LiNbO3-type MgSnO$_{3}$ by HSE06 with spin-orbit coupling where it matters, over all directions -> electron band mass 0.33 m₀
half-Heusler TiPtSn by DFT (r2SCAN) -> electron band mass 0.82 m₀
Ba$_{2}$MgTi$_{3}$O$_{9}$ (space group P4/mmm, No. 123) by r²SCAN+rVV10, without spin-orbit coupling, over all directions -> electron band mass 0.70 m₀
dolomite-type MgSn(BO$_{3}$)$_{2}$ by r²SCAN, without spin-orbit coupling, over all directions -> electron band mass 0.73 m₀
BiGeTe$_{3}$ (space group R$\bar{3}$, No. 148) by r²SCAN+rVV10 -> electron band mass 0.14 m₀
alpha-NaSbS$_{2}$ by r²SCAN, without spin-orbit coupling, over all directions -> electron band mass 0.44 m₀
MgZrN$_{2}$ (space group I4$_{1}$/amd, No. 141) by HSE06 with spin-orbit coupling where it matters, over all directions -> electron band mass 0.28 m₀
SrZrN2 (space group R-3m) by r²SCAN, without spin-orbit coupling, over all directions -> electron band mass 0.30 m₀